DFT results

compound	space group	case	functional	remark	formation energy [eV]
In$_{2}$Zn$_{2}$Au$_{4}$Ca$_{3}$	P$\bar{3}$m1	$\mathrm{Au_{i}}^{0}$ center, 33-atom cell, from the pure elements	N12	doubtful: it includes the strain energy of another functional's geometry	-0.63
CoFe$_{6}$MnB$_{4}$	Cmm2	$\mathrm{V_{B}}^{0}$ center (next to 2 B and 8 Fe), 36-atom cell, from the pure elements	MACE-MPA-0 (machine-learned potential)	-	1.60
Zr$_{8}$N$_{7}$	C2/m	$\mathrm{N_{i}}^{0}$ center, 30-atom cell, Zr-rich	BLYP	doubtful: it includes the strain energy of another functional's geometry	0.48
Al$_{2}$Mo$_{3}$Nb$_{3}$C$_{4}$	P3m1	$\mathrm{Al_{i}}^{0}$ center, 48-atom cell, from the pure elements	r2SCAN-L	doubtful: it includes the strain energy of another functional's geometry	2.01
ZnZr$_{2}$Si	Amm2	$\mathrm{V_{Zr}}^{0}$ center (next to 3 Si and 4 Zn), 28-atom cell, from the pure elements	HSE06	doubtful: it includes the strain energy of another functional's geometry	3.78
Ga$_{4}$ZnMgO$_{8}$	R3m	$\mathrm{V_{Ga}}^{0}$ center (6-fold site), 56-atom cell, from the pure elements	LDA	doubtful: it includes the strain energy of another functional's geometry	9.73
Y$_{8}$P$_{3}$S$_{4}$	C2/m	$\mathrm{V_{P}}^{0}$ center (site 2 of 2), 30-atom cell, from the pure elements	PBEsol	-	3.58
Ga$_{7}$P$_{3}$AsSb$_{3}$	Cm	$\mathrm{V_{Ga}}^{0}$ center (site 1 of 7), 42-atom cell, from the pure elements	r2SCAN	doubtful	1.88
W$_{3}$Ta$_{3}$C$_{2}$N$_{4}$	P3m1	$\mathrm{V_{C}}^{0}$ center (next to 6 W), 48-atom cell, from the pure elements	PBEsol	-	2.29
Ni$_{3}$Pt$_{4}$CoSi$_{8}$	Pm	$\mathrm{V_{Pt}}^{0}$ center (site 1 of 4), 32-atom cell, from the pure elements	PBEsol	-	2.19
BiInMg$_{14}$	P$\bar{6}$m2	$\mathrm{He_{i}}^{0}$ center, 48-atom cell, from the pure elements	SCAN+rVV10	doubtful: it includes the strain energy of another functional's geometry	1.78
Sc3Ir3Ge2Si	P31m	neutral Sc-on-Ir antisite, 27-atom cell, from the pure elements	HSE06	doubtful: it includes the strain energy of another functional's geometry	0.97
SnTe	P$\bar{3}$m1	$\mathrm{F_{i}}^{0}$ center, 36-atom cell, Te-rich	optPBE-vdW	doubtful: it includes the strain energy of another functional's geometry	-2.45
ordered AlAs$_{0.5}$Sb$_{0.5}$	Pm	$\mathrm{Al_{i}}^{0}$ center, 24-atom cell, from the pure elements	mBEEF	-	3.00
ZrMgSi$_{2}$O$_{7}$	C2	$\mathrm{V_{Si}}^{0}$ center, 33-atom cell, from the pure elements	MS1	doubtful: it includes the strain energy of another functional's geometry	13.74
In$_{4}$Ag$_{2}$Au$_{3}$	P3m1	$\mathrm{In_{Ag}}^{0}$ center (10-fold site), 36-atom cell, from the pure elements	LDA	doubtful: it includes the strain energy of another functional's geometry	-0.87
In$_{2}$Ag	Fm$\bar{3}$m	$\mathrm{O_{i}}^{0}$ center, 24-atom cell, Ag-rich	SOGGA	doubtful: it includes the strain energy of another functional's geometry	-0.97
AlRh$_{3}$La$_{2}$Si$_{4}$	P$\bar{4}$m2	$\mathrm{V_{Rh}}^{0}$ center (5-fold site), 30-atom cell, from the pure elements	rev-vdW-DF2	doubtful: it includes the strain energy of another functional's geometry	2.24
VMo$_{3}$S$_{6}$Se$_{2}$	P3m1	$\mathrm{S_{Se}}^{0}$ center (site 1 of 2), 36-atom cell, from the pure elements	rVV10	-	-0.62
CaAu	Cmcm	neutral Ca vacancy, 24-atom cell, Au-rich	PET-OMat-S (machine-learned potential)	-	0.49
NbTlBa$_{2}$O$_{6}$	R$\bar{3}$	$\mathrm{H_{i}}^{0}$ center, 30-atom cell, from the pure elements	r2SCAN+D3(BJ)	-	0.98
Pd$_{2}$PtTe$_{3}$Se$_{3}$	-	$\mathrm{Pd_{Te}}^{0}$ center in a sheet, 36-atom cell, from the pure elements	r2SCAN	-	1.35
Ga$_{2}$PtRhTi$_{2}$	P$\bar{6}$m2	$\mathrm{V_{Ti}}^{0}$ center, 36-atom cell, from the pure elements	MACE-MPA-0 (machine-learned potential)	-	2.07
Ni6AuZn5	P2/m	neutral Zn vacancy (next to 8 Ni and 4 Zn), 24-atom cell, from the pure elements	rMS-RPBEl	doubtful: it includes the strain energy of another functional's geometry	2.26